Calculated properties

formula & space group & method & shear modulus (Hill average) [GPa] & Young's modulus (Hill average) [GPa] & elastic constant C11 [GPa] & elastic constant C12 [GPa] & elastic constant C13 [GPa] & elastic constant C33 [GPa] \\
\hline
Ga$_{7}$NP$_{6}$ & I$\bar{4}$m2, No. 119 & PET-MAD-S 1.6+D3(BJ) (machine-learned potential) & 56.39 & 140.7 & 180.6 & 32.77 & 67.12 & 139.3 \\
FeCoSi & P3m1, No. 156 & PET-OMat-S (machine-learned potential) & 77.73 & 206.4 & 332.7 & 151.2 & 116.6 & 360.3 \\